| Compound | Theory | Remark | Minimum energy thermochemically required for the reaction at 0 K [eV] |
|---|---|---|---|
| the gas-phase ion-pair formation e⁻ + pyrrole → C4H4N⁺ (SMILES C1=C[N]C=C1) + H⁻ + e⁻ | B2GP-PLYP-D3(BJ)//ωB97X-D3(BJ) | not checked against measurements; a ground state's spin is unsure | 12.57 |
| the gas-phase ion-pair formation e⁻ + Al(NEtMe)2 → Al(NEtMe)⁺ + NEtMe⁻ + e⁻ | ωB97M-V//ωB97X-D3(BJ) | not checked against measurements | 8.84 |